Crystal; Symmetry; Case; Functional; Remark; Surface energy [J/m²]
SnSrS2(100) slab; Pmn21; 8.3-Å-thick slab; WC; doubtful: it includes the strain energy of another functional's geometry; 0.6